| Crystal | Space group | Case | Method | Result | measured |
|---|---|---|---|---|---|
| hcp Co | P63/mmc | at p = 5 GPa | MEAM (force field) | lowest optical phonon frequency at Γ (imaginary shown as negative) 161.2 1/cm | - |
| monoclinic Mo4S4SeTe3 | Cm | - | SevenNet-l3i5+D3(BJ) (machine-learned potential) | lowest optical phonon frequency at Γ (imaginary shown as negative) 13.05 1/cm | - |
| tetragonal niobium phosphide (NbP) | I41md | - | r²SCAN | lowest optical phonon frequency at Γ (imaginary shown as negative) 181.1 1/cm | - |
| trigonal Sn2Ge3Pb3 | P3m1 | - | MACE-MPA-0 (machine-learned potential) | lowest optical phonon frequency at Γ (imaginary shown as negative) 15.02 1/cm | - |
| trigonal ordered HgSe0.75Te0.25 | P3m1 | - | SevenNet-0+D3(BJ) (machine-learned potential) | lowest optical phonon frequency at Γ (imaginary shown as negative) 10.06 1/cm | - |
| cubic perovskite TaLiO3 | - | - | PET-MAD-S 1.6 (machine-learned potential) | lowest optical phonon frequency at Γ (imaginary shown as negative) -231.1 1/cm | - |
| tetragonal SiGe2N4 | I-42d | under biaxial strain of -1% in the (001) plane | PBEsol | lowest optical phonon frequency at Γ (imaginary shown as negative) 166.4 1/cm; relative permittivity ε_r (electronic contribution, averaged over directions) 5.324; direction-averaged n(0) 2.308; n_e − n_o 0.012 | - |
| ordered InSe0.5S0.5 | - | two-dimensional (2D) nanosheet, strained +2% along both in-plane axes | PBE | lowest optical phonon frequency at Γ (imaginary shown as negative) 39.68 1/cm | - |
| ScAlO3 | R32 | - | MACE-MPA-0 (machine-learned potential) | lowest optical phonon frequency at Γ (imaginary shown as negative) 199.5 1/cm | - |
| trigonal scandium gallium aluminum nitride (Sc2GaAl3N6) | P3m1 | - | PET-OMAD-S+D3(BJ) (machine-learned potential) | lowest optical phonon frequency at Γ (imaginary shown as negative) 106.3 1/cm | - |
| rhombohedral CaCN2 | R-3m | - | MACE-MPA-0 (machine-learned potential) | lowest optical phonon frequency at Γ (imaginary shown as negative) 232.3 1/cm | - |
| Ga3Al3As5Sb | P3m1 | - | PET-OMat-S (machine-learned potential) | lowest optical phonon frequency at Γ (imaginary shown as negative) 37.55 1/cm | - |
| tetragonal SbAlP2 | P-4m2 | - | MACE-MPA-0 (machine-learned potential) | lowest optical phonon frequency at Γ (imaginary shown as negative) 81.35 1/cm | - |
| orthorhombic Co-Au-Sn compound CoAuSn8 | C222 | - | PBEsol | lowest optical phonon frequency at Γ (imaginary shown as negative) 46.23 1/cm | - |
| tetragonal Au-Zn compound AuZn2 | I4/mmm | uniaxially strained by +1.5% along [110] | PET-MAD-S 1.6 (machine-learned potential) | lowest optical phonon frequency at Γ (imaginary shown as negative) 97.13 1/cm | - |
| cubic TiSr2GeO6 | Fm-3m | - | rigid-ion Morse (force field) | lowest optical phonon frequency at Γ (imaginary shown as negative) 149.2 1/cm | - |
| alpha-Ti | - | - | LDA | lowest optical phonon frequency at Γ (imaginary shown as negative) 113.3 1/cm | - |
| tetragonal TiBaO3 | P4mm | under biaxial strain of -3.6% in the (001) plane | PBE | lowest optical phonon frequency at Γ (imaginary shown as negative) 149.9 1/cm; relative permittivity ε_r (electronic contribution, averaged over directions) 5.290; direction-averaged n(0) 2.300; n_e − n_o -0.221 | unstrained TiBaO3 (P4mm): electronic permittivity 5.76 (square of refractive index), refractive index 2.4 (average index), size of the birefringence 0.056 (single crystal, at 546 nm, 298 K) |
| rhombohedral ordered Ge0.5Sn0.5N | R-3m | - | SevenNet-l3i5 (machine-learned potential) | lowest optical phonon frequency at Γ (imaginary shown as negative) -107.9 1/cm | - |
| cubic Ta-Mo-Li compound Ta2MoLi | Fm-3m | - | PET-OMAD-S (machine-learned potential) | lowest optical phonon frequency at Γ (imaginary shown as negative) 115.7 1/cm | - |
| CuAu-I-type GaSb0.5As0.5 | - | - | PET-OMat-S (machine-learned potential) | lowest optical phonon frequency at Γ (imaginary shown as negative) 64.21 1/cm | - |
| trigonal ordered In0.5Ga0.5Sb | P3m1 | under biaxial strain of -1% in the (0001) plane | PET-OMat-S (machine-learned potential) | lowest optical phonon frequency at Γ (imaginary shown as negative) 31.32 1/cm | - |
| trigonal W-Mo compound WMo2 | P-3m1 | uniaxially strained by +2.4% along [0001] | EAM (force field) | lowest optical phonon frequency at Γ (imaginary shown as negative) 162.3 1/cm | - |
| trigonal Mg3S2Se | P-3m1 | under biaxial strain of -2% in the (11-20) plane | LDA | lowest optical phonon frequency at Γ (imaginary shown as negative) 119.5 1/cm; relative permittivity ε_r (electronic contribution, averaged over directions) 5.889 | - |
| Al2PSb | P3m1 | - | PBE+D4 | lowest optical phonon frequency at Γ (imaginary shown as negative) 65.25 1/cm | - |
| AlH3 | R-3c | at 4.5 GPa | PBE | lowest optical phonon frequency at Γ (imaginary shown as negative) 299.7 1/cm | - |
| orthorhombic zirconium molybdenum nitride (Zr3MoN4) | Cmmm | - | PBEsol | lowest optical phonon frequency at Γ (imaginary shown as negative) -41.57 1/cm | - |
| orthorhombic Ta-Ru-Rh-Co compound TaRuRhCo | Pmmm | - | PET-OMat-S (machine-learned potential) | lowest optical phonon frequency at Γ (imaginary shown as negative) 127.1 1/cm | - |
| rhombohedral indium gallium aluminum sulfide (InGa2AlS6) | R3 | - | SevenNet-0 (machine-learned potential) | lowest optical phonon frequency at Γ (imaginary shown as negative) 48.71 1/cm | - |
| Ag2ScAlO4 | P-3m1 | - | PBE | lowest optical phonon frequency at Γ (imaginary shown as negative) 45.13 1/cm; relative permittivity ε_r (electronic contribution, averaged over directions) 5.851; direction-averaged n(0) 2.419; n_e − n_o -0.081 | - |
| orthorhombic Y-V-Co-Au compound YVCoAu | Amm2 | - | SevenNet-0 (machine-learned potential) | lowest optical phonon frequency at Γ (imaginary shown as negative) -71.63 1/cm | - |
| orthorhombic titanium silicide (TiSi) | Cmmm | under biaxial strain of +3% in the (001) plane | PBE | lowest optical phonon frequency at Γ (imaginary shown as negative) 124.7 1/cm | - |